Calculated properties

Q: What does HSE06 give for In1 N1 O1 Zn1 (space group Pca21)?
A: The computed energy band gap is 1.34 eV.

Q: What does HSE06 give for O10 Po2 Ti3 (space group P-1)?
A: The computed energy band gap is 3.28 eV.

Task: estimate the PBE0 result for Cd1 F5 Lu1 (space group P21/c).
Answer: computed energy band gap 7.43 eV

Task: estimate the HSE06 result for Al1 Na1 Sn5 (space group P1).
Answer: computed energy band gap 0.84 eV